SevenNet-l3i5 (machine-learned potential) run on W2ZrTiN4 (space group Cmmm), at 2 GPa (remark: doubtful: it relaxed to a cell whose proportions differ from the given one's by over 8%) finished: V/N = 10.5 Å3/atom
DFT (r2SCAN) run on Ga3W2 (space group P4/m) finished: density of states within about 0.2 eV of the Fermi energy = 0.458 states/eV per atom